Computed values

4H-carborundum (P6₃mc, No. 186), Mg atom occupying a Si lattice site paired with F at an interstitial site, 4H polytype, charge +1, spin 1, on the quasi-cubic site of Si, about Cs symmetry, nucleus: Si with 4 C at 1.85 to 1.89 Å, 1.85 Å from the atom with the most spin, mean of 2 alike, the higher in isotropic coupling's size of 2 such; DD-PBE0 on HSE06 geometries (remark: the isotropic part lacks core polarization); A_iso(²⁹Si): 12.5 MHz; anisotropic ²⁹Si hyperfine constant b (A∥ = a + 2b): -0.26 MHz
diamond cubic elemental silicon, substitutional Sn paired with Ni at an interstitial site, charge +1, spin 1/2, about Cs symmetry, nucleus: Si with 4 Si at 2.34 to 2.36 Å, 4.57 Å from the atom with the most spin, mean of 2 alike; HSE06 (remark: sensitive to the k-mesh; the isotropic part lacks core polarization); A_iso(²⁹Si): -7.60 MHz; anisotropic ²⁹Si hyperfine constant b (A∥ = a + 2b): -3.00 MHz